First-principles data

HSE06 on r²SCAN geometries gives heavily doped SiGe (F-43m) with 3.12% substitution of Ge by Cd ([Cd] = 7.3×10²⁰ cm⁻³) (ordered alloy phase, periodic dopants in the neutral charge state, undoped r2SCAN lattice vectors, spin-orbit effects omitted) (remark: not checked against measurements; a negative gap means that bands overlap; its carriers are neither clearly free nor bound) a theoretical gap between the doped cell's filled and empty bands (at the sampled k-points) of -0.396 eV.